First-principles data

When an O atom (bonded to 1 Ga and 2 Zn at 1.87 to 1.95 Å) in InGaZnO4 quenched into the amorphous state at 3 K ps⁻¹ (quenched sample no. 8, free of defects) is calculated with HSE06 on r²SCAN geometries (remark: such values missed their lab check; a learned potential made the glass), the ¹⁷O NMR quadrupolar coupling parameter C_Q is -3.89 MHz.